Task: estimate the transition-state theory on r2SCAN+rVV10 result for the reaction MoCl5 → MoCl4* + Cl* at a full inhibitor layer of aniline (bound by aniline → C6H6N* + ½ H2; 2.4 per nm²), less one molecule per cell, on bare (110) face of tantalum (1.23 nm² cell, gas at 10 Pa) (remark: not checked against measurements; the product can fall back, so it assumes a further step that takes 1 s; with estimated vibrations).
Answer: log10 of the net rate per site in s⁻¹, ignoring competing reactions (250 °C) -1.3, log10 of the net rate per site in s⁻¹, ignoring competing reactions (400 °C) -1.0 and log10 of the net rate per site in s⁻¹, ignoring competing reactions (550 °C) -0.8

Q: What does transition-state theory on optB88-vdW//r2SCAN+rVV10 give for the reaction [C5H7O2]* + WCl5 → Cl* + [C5H7O2]WCl4* at a full inhibitor layer of acetylacetone (enol) (bound by Hacac + OH* → C5H7O2* + H2O; 3.6 per nm²), less one molecule per cell, on amorphous Al$_2$O$_3$ surface bearing 7.2 OH groups per nm² (1.11 nm² cell, gas at 10 Pa) (remark: not checked against measurements; a surface atom is drawn up, over an unknown barrier; from a constrained structure, not a true saddle; includes a rearrangement of the surface; one patch of a glass that a learned potential made; the product can fall back, so it assumes a further step that takes 1 s; the slab has a lower form; with estimated vibrations)?
A: The log10 of the net rate per site in s⁻¹, ignoring competing reactions (250 °C) is 0.3, the log10 of the net rate per site in s⁻¹, ignoring competing reactions (400 °C) is -2.9 and the log10 of the net rate per site in s⁻¹, ignoring competing reactions (550 °C) is -4.9.

Task: estimate the transition-state theory on r2SCAN+rVV10 result for the reaction Ge2H6 → GeH2(GeH3)* + H* on amorphous HfO2 with 6.7 OH per nm² (1.19 nm² cell, gas at 10 Pa) (remark: this method missed its lab check on sticking probabilities; one patch of a glass that a learned potential made; other bonds change too; the product can fall back, so it assumes a further step that takes 1 s; the product is barely a minimum; with estimated vibrations).
Answer: log10 of the net rate per site in s⁻¹, ignoring competing reactions (150 °C) -22.5, log10 of the net rate per site in s⁻¹, ignoring competing reactions (250 °C) -20.7, log10 of the net rate per site in s⁻¹, ignoring competing reactions (350 °C) -19.5 and log10 of the net rate per site in s⁻¹, ignoring competing reactions (450 °C) -18.6

Q: What does transition-state theory on rev-vdW-DF2//r2SCAN+rVV10 give for the reaction MoO2Cl2 → MoO2Cl* + Cl* at a full inhibitor layer of p-toluidine (bound by toluidine → C7H8N* + ½ H2; 5.6 per nm²) on bare TiN(100) (1.78 nm² cell, gas at 10 Pa) (remark: not checked against measurements; from a constrained structure, not a true saddle; the final products' energy is unknown; the inhibitors move aside, over an unknown barrier; with estimated vibrations)?
A: The log10 of the net rate per site in s⁻¹, ignoring competing reactions (250 °C) is -40.0, the log10 of the net rate per site in s⁻¹, ignoring competing reactions (400 °C) is -31.5 and the log10 of the net rate per site in s⁻¹, ignoring competing reactions (550 °C) is -26.1.

Task: estimate the transition-state theory on rev-vdW-DF2//r2SCAN+rVV10 result for the reaction Si(OH)(OtBu)3 → Si(OtBu)3* + OH* (Si(OH)(OtBu)3 = tris(tert-butoxy)(hydroxy)silane) at a full inhibitor layer of butanethiol (bound by BuSH → C4H9S* + ½ H2; 5.9 per nm²), less one molecule per cell, on bare (110) face of molybdenum (1.54 nm² cell, gas at 10 Pa) (remark: not checked against measurements; a structure isn't fully relaxed; a surface atom is drawn up, over an unknown barrier; from a constrained structure, not a true saddle; the final products' energy is unknown; with estimated vibrations).
Answer: log10 of the net rate per site in s⁻¹, ignoring competing reactions (150 °C) -86.8, log10 of the net rate per site in s⁻¹, ignoring competing reactions (250 °C) -70.9 and log10 of the net rate per site in s⁻¹, ignoring competing reactions (350 °C) -60.1

Q: What does transition-state theory on optB88-vdW//r2SCAN+rVV10 give for the reaction AlEt3 → AlEt2* + Et* (AlEt3 = triethylaluminium) at a full inhibitor layer of butanethiol (bound by BuSH → C4H9S* + ½ H2; 6.1 per nm²) on bare Cu(111) (1.48 nm² cell, gas at 10 Pa) (remark: not checked against measurements; a higher saddle may lie on the way; a surface atom is drawn up, over an unknown barrier; an inhibitor lifts off the surface, over an unknown barrier; from a constrained structure, not a true saddle; includes a rearrangement of the surface; the inhibitors move aside, over an unknown barrier; the product can fall back, so it assumes a further step that takes 1 s; the top may be a constrained point on the way into the layer; with estimated vibrations)?
A: The log10 of the net rate per site in s⁻¹, ignoring competing reactions (150 °C) is -26.5, the log10 of the net rate per site in s⁻¹, ignoring competing reactions (250 °C) is -23.9 and the log10 of the net rate per site in s⁻¹, ignoring competing reactions (350 °C) is -22.2.

Q: What does transition-state theory on HSE06-D3(BJ)//r2SCAN+rVV10 give for the reaction O-H* + MoCl5 → O-MoCl4* + HCl at a full inhibitor layer of ethanol (bound by EtOH + OH* → C2H5O* + H2O; 3.4 per nm²), less one molecule per cell, on native oxide of tungsten, modeled as amorphous WO$_3$ with 4.1 OH per nm² (1.46 nm² cell, gas at 10 Pa) (remark: not checked against measurements; a lower path may exist; from a constrained structure, not a true saddle; one patch of a glass that a learned potential made; the products lie above the transition state; with estimated vibrations)?
A: The log10 of the net rate per site in s⁻¹, ignoring competing reactions (250 °C) is -2.9, the log10 of the net rate per site in s⁻¹, ignoring competing reactions (400 °C) is -1.9 and the log10 of the net rate per site in s⁻¹, ignoring competing reactions (550 °C) is -1.4.

Task: estimate the transition-state theory on rev-vdW-DF2//r2SCAN+rVV10 result for the reaction Cu(hfac)2 → C10HCuF12O4* + H* (by C-H scission; Cu(hfac)2 = bis(hexafluoroacetylacetonato)copper) on bare Ru(0001) (1.57 nm² cell, gas at 10 Pa) (remark: this method missed its lab check on sticking probabilities; assumes that the H is carried off; crowded by its periodic images; the adsorbed molecule has a nearly broken bond).
Answer: log10 of the net rate per site in s⁻¹, ignoring competing reactions (150 °C) -1.9, log10 of the net rate per site in s⁻¹, ignoring competing reactions (250 °C) 1.0, log10 of the net rate per site in s⁻¹, ignoring competing reactions (350 °C) 3.0 and log10 of the net rate per site in s⁻¹, ignoring competing reactions (450 °C) 3.8

Q: What does transition-state theory on rev-vdW-DF2//r2SCAN+rVV10 give for the reaction [C5H4N]* + MoO2Cl2 → Cl* + [C5H4N]MoO2Cl* at a full inhibitor layer of pyridine (bound by pyridine → C5H4N* + ½ H2; 5.2 per nm²) on uncovered cubic TaN(100) in a distorted form (1.54 nm² cell, gas at 10 Pa) (remark: not checked against measurements; a higher saddle may lie on the way; from a constrained structure, not a true saddle; its electronic state is in doubt; the adsorbed precursor is ionized, so this holds only at about one per cell; the ideal slab's distortion is peculiar to this cell; the product can fall back, so it assumes a further step that takes 1 s; the reference layer relaxed to a lower form; the top is only an upper limit; the top may be a constrained point on the way into the layer; with estimated vibrations)?
A: The log10 of the net rate per site in s⁻¹, ignoring competing reactions (250 °C) is -36.0, the log10 of the net rate per site in s⁻¹, ignoring competing reactions (400 °C) is -31.3 and the log10 of the net rate per site in s⁻¹, ignoring competing reactions (550 °C) is -28.3.

Q: What does transition-state theory on rev-vdW-DF2//r2SCAN+rVV10 give for the reaction N-H* + Hf(OtBu)4 → N-Hf(OtBu)3* + tBuOH (Hf(OtBu)4 = tetrakis(tert-butoxo)hafnium) on a-Si$_2$N$_2$O with NH$_2$, OH and NH surface densities of 1.7, 3.4 and 3.4 nm⁻² (1.18 nm² cell, gas at 10 Pa) (remark: this method missed its lab check on sticking probabilities; a lower, reacted state exists; crowded by its periodic images; its edge-sharing tetrahedra may be unusually reactive; one patch of a glass that a learned potential made; the slab has a lower form; with estimated vibrations)?
A: The log10 of the net rate per site in s⁻¹, ignoring competing reactions (150 °C) is -1.5, the log10 of the net rate per site in s⁻¹, ignoring competing reactions (250 °C) is -2.4, the log10 of the net rate per site in s⁻¹, ignoring competing reactions (350 °C) is -2.9 and the log10 of the net rate per site in s⁻¹, ignoring competing reactions (450 °C) is -3.4.

Q: What does transition-state theory on optB88-vdW//r2SCAN+rVV10 give for the reaction [C2H3O2]* + Hf(NMe2)4 → NMe2* + [C2H3O2]Hf(NMe2)3* (Hf(NMe2)4 = tetrakis(dimethylamido)hafnium) at a full inhibitor layer of acetic acid (bound by AcOH → C2H3O2* + H*; 3.2 per nm²), less one molecule per cell, on bare C54-TiSi$_2$(001) slab (1.57 nm² cell, gas at 10 Pa) (remark: not checked against measurements; an unconfirmed saddle; the product can fall back, so it assumes a further step that takes 1 s; the slab has a lower form; with estimated vibrations)?
A: The log10 of the net rate per site in s⁻¹, ignoring competing reactions (150 °C) is -10.6 and the log10 of the net rate per site in s⁻¹, ignoring competing reactions (250 °C) is -8.3.

Task: estimate the transition-state theory on rev-vdW-DF2//r2SCAN+rVV10 result for the reaction [C4H9S]* + Si2Cl6 → Cl* + [C4H9S]Si(SiCl3)Cl2 at a full inhibitor layer of butanethiol (bound by BuSH → C4H9S* + ½ H2; 6.1 per nm²) on bare (110) face of tungsten (1.48 nm² cell, gas at 10 Pa) (remark: not checked against measurements; an inhibitor lifts off the surface, over an unknown barrier; from a constrained structure, not a true saddle; the final products' energy is unknown; with estimated vibrations).
Answer: log10 of the net rate per site in s⁻¹, ignoring competing reactions (250 °C) -33.2, log10 of the net rate per site in s⁻¹, ignoring competing reactions (400 °C) -26.0 and log10 of the net rate per site in s⁻¹, ignoring competing reactions (550 °C) -21.3

Q: What does transition-state theory on optB88-vdW//r2SCAN+rVV10 give for the reaction Ru(tmm)(CO)3 → C7H5O3Ru* + H* (by C-H scission; Ru(tmm)(CO)3 = tricarbonyl(trimethylenemethane)ruthenium) at a full inhibitor layer of butylphosphonic acid (bound by BuPO3H2 → PC4H10O3* + ½ H2; 5.4 per nm²), less one molecule per cell, on bare (0001) face of cobalt (1.47 nm² cell, gas at 10 Pa) (remark: not checked against measurements; an unconfirmed saddle; assumes that the H is carried off; the inhibitors move aside, over an unknown barrier; the top may be a constrained point on the way into the layer; with estimated vibrations)?
A: The log10 of the net rate per site in s⁻¹, ignoring competing reactions (150 °C) is -20.6, the log10 of the net rate per site in s⁻¹, ignoring competing reactions (250 °C) is -17.0 and the log10 of the net rate per site in s⁻¹, ignoring competing reactions (350 °C) is -14.6.

Q: What does transition-state theory on r2SCAN+rVV10 give for the reaction Ru(dmpd)* + H2 → RuH* + Hdmpd on amorphous Ta2O5 with 4.7 OH per nm², carrying the product of O-H* + Ru(dmpd)2 → O-Ru(dmpd)* + Hdmpd (1.27 nm² cell, gas at 10 Pa) (remark: not checked against measurements; one patch of a glass that a learned potential made; the precursor's own reaction is doubtful; the product can fall back, so it assumes a further step that takes 1 s; the reference surface relaxed to a lower form; the saddle covers only part of the step; the slab has a lower form)?
A: The log10 of the net rate per site in s⁻¹, ignoring competing reactions (150 °C) is -9.1, the log10 of the net rate per site in s⁻¹, ignoring competing reactions (250 °C) is -9.5, the log10 of the net rate per site in s⁻¹, ignoring competing reactions (350 °C) is -9.8 and the log10 of the net rate per site in s⁻¹, ignoring competing reactions (450 °C) is -10.0.

Task: estimate the transition-state theory on r2SCAN+rVV10 result for the reaction O-H* + Ru(tmm)(CO)3 → O-Ru(CO)3(tmm·H)* (Ru(tmm)(CO)3 = tricarbonyl(trimethylenemethane)ruthenium) at a full inhibitor layer of pyridine (bound by pyridine → pyridine*; 1.9 per nm²) on disordered RuO2 layer on Ru(0001), with 3.8 OH per nm² (a model of ruthenium's native oxide) (1.57 nm² cell, gas at 10 Pa) (remark: not checked against measurements; one patch of a glass that a learned potential made; the product can fall back, so it assumes a further step that takes 1 s; the reference layer relaxed to a lower form; with estimated vibrations).
Answer: log10 of the net rate per site in s⁻¹, ignoring competing reactions (150 °C) -6.7, log10 of the net rate per site in s⁻¹, ignoring competing reactions (250 °C) -7.1 and log10 of the net rate per site in s⁻¹, ignoring competing reactions (350 °C) -8.2

Q: What does transition-state theory on HSE06-D3(BJ)//r2SCAN+rVV10 give for the reaction N-H* + Ru(PhEt)(Et-chd) → N-Ru(PhEt)(Et-chd·H)* (Ru(PhEt)(Et-chd) = (1-ethyl-1,4-cyclohexadiene)(ethylbenzene)ruthenium) on amorphous Si$_3$N$_4$ slab terminated by F (4.3 per nm²) and NH (4.3 per nm²) (1.16 nm² cell, gas at 10 Pa) (remark: r2SCAN+rVV10 missed its lab check on sticking probabilities; a lower path may exist; crowded by its periodic images; its edge-sharing tetrahedra may be unusually reactive; one patch of a glass that a learned potential made; the path runs on past a lower product; the product can fall back, so it assumes a further step that takes 1 s; the saddle may be that of another motion; the slab has a lower form; with estimated vibrations)?
A: The log10 of the net rate per site in s⁻¹, ignoring competing reactions (150 °C) is -19.0, the log10 of the net rate per site in s⁻¹, ignoring competing reactions (250 °C) is -18.4, the log10 of the net rate per site in s⁻¹, ignoring competing reactions (350 °C) is -17.9 and the log10 of the net rate per site in s⁻¹, ignoring competing reactions (450 °C) is -17.6.

Q: What does transition-state theory on r2SCAN+rVV10 give for the reaction MoCl5 → MoCl4* + Cl* at a full inhibitor layer of butanethiol (bound by BuSH → C4H9S* + ½ H2; 6.5 per nm²) on NiAl(110) (clean surface) (0.92 nm² cell, gas at 10 Pa) (remark: not checked against measurements; a higher saddle may lie on the way; a surface atom is drawn up, over an unknown barrier; an unconfirmed saddle; the adsorbed precursor is ionized, so this holds only at about one per cell; the inhibitors move aside, over an unknown barrier; the product can fall back, so it assumes a further step that takes 1 s; with estimated vibrations)?
A: The log10 of the net rate per site in s⁻¹, ignoring competing reactions (250 °C) is -17.4, the log10 of the net rate per site in s⁻¹, ignoring competing reactions (400 °C) is -16.6 and the log10 of the net rate per site in s⁻¹, ignoring competing reactions (550 °C) is -16.1.

Q: What does transition-state theory on r2SCAN+rVV10 give for the reaction O-H* + Cu(dmap)2 → O-Cu(dmap)* + Hdmap (Cu(dmap)2 = bis(1-dimethylamino-2-propoxo)copper) on amorphous SiO$_2$ surface bearing 4.1 OH groups per nm² (1.45 nm² cell, gas at 10 Pa) (remark: this method missed its lab check on sticking probabilities; no saddle was found; one patch of a glass that a learned potential made; the slab has a lower form)?
A: The log10 of the net rate per site in s⁻¹, ignoring competing reactions (150 °C) is 2.5, the log10 of the net rate per site in s⁻¹, ignoring competing reactions (250 °C) is 4.1, the log10 of the net rate per site in s⁻¹, ignoring competing reactions (350 °C) is 4.1 and the log10 of the net rate per site in s⁻¹, ignoring competing reactions (450 °C) is 4.1.

Task: estimate the transition-state theory on optB88-vdW//r2SCAN+rVV10 result for the reaction Si-H* + Hf(NEtMe)4 → Si-NEtMe* + HfH(NEtMe)3 (Hf(NEtMe)4 = tetrakis(ethylmethylamido)hafnium) on H-passivated 4H-SiC(0001) with one H atom per top-layer Si (1.56 nm² cell, gas at 10 Pa) (remark: r2SCAN+rVV10 missed its lab check on sticking probabilities; a lower path may exist; on the hexagonally stacked one of this polytype's two terraces; with estimated vibrations).
Answer: log10 of the net rate per site in s⁻¹, ignoring competing reactions (150 °C) -28.2, log10 of the net rate per site in s⁻¹, ignoring competing reactions (250 °C) -23.7, log10 of the net rate per site in s⁻¹, ignoring competing reactions (350 °C) -20.7 and log10 of the net rate per site in s⁻¹, ignoring competing reactions (450 °C) -18.5

Task: estimate the transition-state theory on HSE06-D3(BJ)//r2SCAN+rVV10 result for the reaction [C2H3O2]* + MoO2Cl2 → Cl* + [C2H3O2]MoO2Cl* at a full inhibitor layer of acetic acid (bound by AcOH + OH* → C2H3O2* + H2O; 4.1 per nm²), less one molecule per cell, on a-MoO$_3$ surface (4.1 OH nm⁻²) representing the native oxide of molybdenum (1.46 nm² cell, gas at 10 Pa) (remark: not checked against measurements; a structure isn't fully relaxed; from a constrained structure, not a true saddle; one patch of a glass that a learned potential made; the product can fall back, so it assumes a further step that takes 1 s; the reference layer relaxed to a lower form; with estimated vibrations).
Answer: log10 of the net rate per site in s⁻¹, ignoring competing reactions (250 °C) -4.6, log10 of the net rate per site in s⁻¹, ignoring competing reactions (400 °C) -6.7 and log10 of the net rate per site in s⁻¹, ignoring competing reactions (550 °C) -8.1

Q: What does transition-state theory on optB88-vdW//r2SCAN+rVV10 give for the reaction Ru(EtCp)2 → Ru(EtCp)* + EtCp* (Ru(EtCp)2 = bis(ethylcyclopentadienyl)ruthenium) at a full inhibitor layer of (dimethylamino)trimethylsilane (bound by SiMe3(NMe2) → SiC5H14N* + ½ H2; 1.9 per nm²) on bare (111) face of iridium (1.59 nm² cell, gas at 10 Pa) (remark: not checked against measurements; a higher saddle may lie on the way; from a constrained structure, not a true saddle; the inhibitors move aside, over an unknown barrier; the product can fall back, so it assumes a further step that takes 1 s; the top may be a constrained point on the way into the layer; with estimated vibrations)?
A: The log10 of the net rate per site in s⁻¹, ignoring competing reactions (150 °C) is -33.8, the log10 of the net rate per site in s⁻¹, ignoring competing reactions (250 °C) is -30.1 and the log10 of the net rate per site in s⁻¹, ignoring competing reactions (350 °C) is -27.6.

Q: What does transition-state theory on ωB97M-V//r2SCAN+rVV10 give for the reaction HfCl4 → HfCl3* + Cl* at a full inhibitor layer of aniline (bound by aniline + OH* → C6H6N* + H2O; 3.3 per nm²), less one molecule per cell, on hydroxylated hexagonal La2O3(0001), with 10.0 OH per nm² (1.20 nm² cell, gas at 10 Pa) (remark: not checked against measurements; from a constrained structure, not a true saddle; other bonds change too; the inhibitors move aside, over an unknown barrier; the slab has a lower form; the surface has many forms, and lower ones may exist; with estimated vibrations)?
A: The log10 of the net rate per site in s⁻¹, ignoring competing reactions (150 °C) is 4.2, the log10 of the net rate per site in s⁻¹, ignoring competing reactions (250 °C) is 4.1 and the log10 of the net rate per site in s⁻¹, ignoring competing reactions (350 °C) is 4.1.